Calculated properties

1. intermetallic Rh$_2$Ni$_{12}$CuAg (space group Cmmm, orthorhombic): SevenNet-0 (machine-learned potential) (remark: without LO-TO splitting) maximum zone-center phonon frequency (no LO-TO splitting) 274 1/cm
2. intermetallic MnNi$_6$Cu (space group P4/mmm, tetragonal): PBEsol (remark: without LO-TO splitting) maximum zone-center phonon frequency (no LO-TO splitting) 299 1/cm